First-principles data

Task: estimate the LDA result for InSc₂Y₂N₅ (space group C2/m, no. 12) (remark: doubtful: it includes the strain energy of another functional's geometry).
Answer: heat of formation -1.72 eV per atom